Simulation summary

formula, symmetry, case, functional, remark, substitutional energy [eV]
BaIn2Sb, P4mm, "Sn(In), 1 of 16 replaced", vdW-DF, doubtful: it includes the strain energy of another functional's geometry, 0.32
MoMnGaC, P-3m1, "Ge(Ga), 1 of 8 replaced", GGA-PBEsol, -, 0.19
ordered Hf0.5Ti0.5WSi2, Pm, "Ga(Si) (site 1 of 4), 1 of 16 replaced", BEEF-vdW, doubtful: it includes the strain energy of another functional's geometry, 0.84
Nb7V, I4/mmm, "Cr(V), 1 of 4 replaced", GGA-PBEsol, -, 0.18
ReSTe, F-43m, "Ge substituting for Re, 1 in 16", DFT-LDA, doubtful: it includes the strain energy of another functional's geometry, 1.74
ordered Ga0.2Al0.8As0.6Sb0.4, I-4m2, "Sn(Al) (site 1 of 2), 1 of 20 replaced", MS0, doubtful: it includes the strain energy of another functional's geometry, 1.62
ZrSnS2Se2, Cm, "Bi(Sn) (5-fold site), 1 of 4 replaced", GGA-PBEsol, -, 0.63
Sr4SnO6, R-3c, "Bi substituting for Sn, 1 in 4", DFT-LDA, doubtful: it includes the strain energy of another functional's geometry, 3.12